Simulation summary

GGA-PBE predicts that orthorhombic NbTa<sub>2</sub>Ge<sub>6</sub> (C222) has a DOS near E<sub>F</sub> (about ±0.2 eV) of 0.393 states/eV per atom.
GGA-PBEsol predicts that orthorhombic CuNa<sub>2</sub>O<sub>2</sub> (Immm) has a DOS near E<sub>F</sub> (about ±0.2 eV) of 0.290 states/eV per atom, an electron spin polarization in an energy window around E<sub>F</sub> of -22.28 % and a largest local spin magnetic moment μ<sub>spin</sub> of 0.406 μB.